ωB97M-V//ωB97X-D3(BJ) predicts that gaseous CF3CICF3 (remark: not checked against measurements) has an adiabatic ionisation energy of 9.28 eV.